Calculated properties

Q: What does HSE06 on r2SCAN geometries give for an In atom (bonded to 6 O at 2.06 to 2.36 Å) in reduced-density amorphous InGaZnO4 (ρ = 5.53 g cm⁻³) (defect-free, melt-quenched sample 8) (remark: such values missed their lab check, which had only other elements; a learned potential made the glass)?
A: The C_Q(¹¹⁵In) is 228 MHz.